Simulation summary

K migration by the vacancy mechanism in TaB2 in P6/mmm (on Ta's site, paired with a vacancy of Ta) was studied in r²SCAN (remark: not checked against measurements; the ideal crystal is unstable in this method; activation energies built on it missed their lab check), where its migration energy in the (001) plane equals 6.43 eV, its upper bound on the migration barrier for three-dimensional diffusion equals 9.07 eV and its highest saddle-point energy for solute jumps, relative to the most stable solute–vacancy pair equals 3.65 eV.